the (111) MoZn3 surface [#221] (4.4 Å thick film) was studied in PBEsol+DMFT, where its largest paramagnetic-state d-shell local moment at long times equals 0.833 μ_B, its largest instantaneous d-electron local moment equals 2.017 μ_B and its effective mass enhancement equals 1.490.
Within PBEsol, substitutional Si on the Fe site (SiFe) in R-phase bismuth ferrite (sublattice concentration 1/6) (remark: doubtful: the moment doesn't fit the electron count, so bands are partly filled on this k-mesh) is found to have a net spin magnetic moment per cell of 4.215 μ_B and a largest atomic spin magnetic moment of 3.558 μ_B.
Within EAM (force field), the (10-10) AuCu5 surface [#189] (7.8 Å thick film) is found to have a surface energy per unit area of 1.6 J/m^2.
Within WC, SnGePb5Si [#16] (remark: doubtful: it includes the strain energy of another functional's geometry) is found to have a formation energy referenced to the P-42m phases of SnGeSi6 and SnGePb6 of 90.22 meV per atom.
KGdPdO3 [#12] was studied in PBEsol, where its smallest interatomic separation equals 1.958 Å.
Within r2SCAN, the (101) Fe6Co2N surface [#139] (4.1 Å thick film) is found to have an average nearest-neighbor distance of 2.039 Å, a geometric slab thickness excluding atomic radii of 2.831 Å and a smallest interatomic separation of 1.931 Å.
Within PBEsol, the (100) ZrNb2N surface [#129] (4.9 Å thick film) is found to have a surface energy per unit area of 2.5 J/m^2.
Within r2SCAN, CuHg2GaS4 [#82] is found to have a lattice constant a of 5.663 Å and a c-axis lattice parameter of 10.97 Å.
Within HSE06, a neutral Sc-on-Ti antisite (ScTi) in Ba3ScTi2O9 [#164] (simulation box of 30 atoms) is found to have a mean density of states in a window of roughly ±0.4 eV centred on E_F of 0.302 states/eV per atom, a spin polarization ratio near the Fermi energy of -91.88 % and a largest atomic spin magnetic moment of 0.315 μ_B.
Within HSE06, the (101) surface of ThNCl [P4/nmm] (10.5 Å film) is found to have a theoretical minimum vertical band gap of 4.179 eV.
TiMoVO6 [#102] was studied in HSE06, where its theoretical band gap equals 0.0 eV.
TaS2H [R3m] was studied in MACE-MPA-0+D3(BJ) (machine-learned potential), where its lowest q = 0 optical phonon frequency ν_opt (minus sign if imaginary) equals 239.6 cm^-1.